Computed values

[r2SCAN+D4] BiBr3 (Cmcm): formation energy = -0.7 eV per atom [expt.: BiBr3 (P21/c): formation enthalpy -271.96 kJ/mol (298 K)]
[r²SCAN] NaLiNb₂N₄ (sodium lithium niobium nitride) (R3̄m, #166): formation energy = -1.0 eV per atom
[r²SCAN] ZnBeSi4O10 (P2): formation energy = -2.8 eV per atom
[r²SCAN] CeRh (Cmcm): formation energy = -0.8 eV per atom